We ran mBJ on CaGaNO (Pca21) and found that its computed direct band gap is 3.722 eV.